DFT results

1. KInO2 (P63/mmc), +1% biaxial strain in the (11-20) plane: r2SCAN meta-GGA static relative permittivity 9.9
2. ZnAuBaGe2 (I4mm): r2SCAN meta-GGA volume per atom 22.5 Å3/atom
3. Cr3Si (Pm-3n), -1% biaxial strain in the (111) plane: PET-OMAD-S (machine-learned potential) strain energy 3.365 meV per atom, avg. in-plane stress (+ = tension) -4.945 GPa
4. Zn2YBaGe2 (P-3m1): HSE06 hybrid DFT near-Fermi-level density of states (DOS, window half-width ≈ 0.2 eV) 0.512 states/eV per atom